Pt$_{4}$RuW (C2/m, no. 12)
functional: r²SCAN
DOS at the Fermi level: 0.84 per eV per atom